Simulation summary

Ca₂Zn₂Ga intermetallic (space group C2/c, no. 15) by DFT-r2SCAN → colour parameter L* 85, colour parameter a* 2, b* coordinate in CIELAB colour space 6, CIELAB chroma C* 6
niobium aluminum boride (NbAlB₄) (space group P6/mmm, no. 191) by DFT-r2SCAN → colour parameter L* 77, colour parameter a* 2, b* coordinate in CIELAB colour space 1, CIELAB chroma C* 2